Simulation summary

Q: What does DFT-r2SCAN give for Cr1 La2 O8 Tc1 in P1̄?
A: The volume is 13.1 Å³ per atom.

Q: What does DFT-r2SCAN give for Mn1 Sb1 Ta1 in F4̄3m?
A: The volume is 18.4 Å³ per atom.

Task: estimate the r2SCAN+U result for Ca1 Fe2 O6 Si1 in Cc.
Answer: volume 11.6 Å³ per atom

Q: What does DFT-r2SCAN give for C1 Ca1 Li2 in P6/mmm?
A: The volume is 17.0 Å³ per atom.